Computed values

With transition-state theory on RPBE//r²SCAN+rVV10, we obtain for the reaction Ga(CH3)3(g) + NH2* → NH(Ga(CH3)2)* + CH4(g) (exchange with a surface group; the two bonds swap partners) at a surface Al atom on otherwise clean AlN(10-10) surface (H on an adjacent N, 1.23 nm² surface cell) (remark: not checked against measurements; other bonds change too; the reference surface relaxed to a lower form; the surface rearranged as it relaxed) a log10 of the reaction rate per free site in s⁻¹ from the gas at 1 Torr and 1100 °C of -1.5, a log10 of the reaction rate per free site in s⁻¹ from the gas at 1 Torr and 1350 °C of -1.3 and a log10 of the reaction rate per free site in s⁻¹ from the gas at 1 Torr and 1600 °C of -1.1.
Calculations on one impact of a neutral 25 eV F atom on bare TiN(100) (incident along the normal, aimed at a point 0.1 Å from the highest Ti atom, on a line that passes 0.10 Å from Ti 0.2 Å below the top and 0.10 Å from N 2.2 Å below the top, slab at 0 K, depths below the host's highest atom, negative above it) with r²SCAN molecular dynamics (remark: one trajectory, not a mean) yield a ΔE_pot at 27.9 fs of 7.70 eV, a ΔE_pot at 68.9 fs of 8.62 eV and a ΔE_pot at 151.7 fs of 7.64 eV.
With r2SCAN, we obtain for tetragonal TiO2 (I4_1/amd) (anatase-type lattice, resolved shear along [100] on the (011) plane, with the other five stress components relaxed) a small-strain shear modulus of 63 GPa.
Calculations on the second TS of Si-C bond breaking in the low-k organosilicate model cluster Si(OSiH3)2(OH)-CH3 by NH2O⁻ in aqueous solution (3 further explicit waters, etchant at 1 mol/L, associative path; at this point: Si-C breaks and H transfer) with ωB97M-V/SMD//B3LYP-D4 yield a Si(central)–C(leaving) Wiberg index of 0.34, a central Si atomic charge (IAO) of 1.75 e and an IAO-derived partial atomic charge on the C being displaced of -0.92 e.
Calculations on the W_i defect in cubic Ni3Si (Pm-3m) with optB86b-vdW on r²SCAN geometries (remark: not checked against measurements; it pushes an atom of Ni off its site) yield a dissolution energy of W, referenced to bulk W of 4.63 eV.
Calculations on Nb on Zr's site next to Si on Zr's site in monoclinic ZrO2 (P21/c) (charge 0, spin 1/2, about C1 symmetry, nucleus: O with 3 Zr at 2.13 to 2.21 Å and 1 Nb at 2.24 Å, 2.24 Å from the atom with the most spin) with HSE06 yield an isotropic part of the ¹⁷O hyperfine tensor of 2.15 MHz, an anisotropic ¹⁷O hyperfine coupling constant b (A∥ = a + 2b) of -2.35 MHz, a ¹⁷O NQCC of -1.38 MHz, a η_EFG of 0.45, a net unpaired spin inside the atomic Voronoi polyhedron of 0.028 electrons and a site-projected net spin of p character (PAW sphere) of 0.002 electrons.
Calculations on an O atom (bonded to 4 Ga; to 3 Ga without the defect; 3.50 Å from the defect) at an O vacancy (charge +2; the missing O was bonded to 3 Ga; nearest metals Ga at 1.9 Å, Ga at 1.9 Å, Ga at 2.1 Å, Ga at 3.2 Å and Zn at 3.5 Å) in amorphous Ga-Zn-O with Ga:Zn = 2:1 with r2SCAN (remark: not checked against measurements; a learned potential made the glass; includes a lasting rearrangement of the glass; without the cell's charged background, about 0.2 eV higher per unit of positive charge; with the core hole its sign may differ) yield an initial-state O 1s core-level binding energy shift relative to the O average in the defect-free film of 0.81 eV and an O 1s binding energy shift without final-state effects, relative to the same atom in the absence of the defect of 0.39 eV.
Calculations on the reaction ZrCp(NMe2)3 → Zr(C5H5)(NMe2)2* + NMe2* (dissociative adsorption) on bare α-quartz SiO2(0001), closed by siloxane bridges (1.44 nm² cell) with r²SCAN+rVV10 (remark: not checked against measurements; another bond may react more easily; may be largely strain) yield an E(product) − E(separated reactants) of 2.27 eV.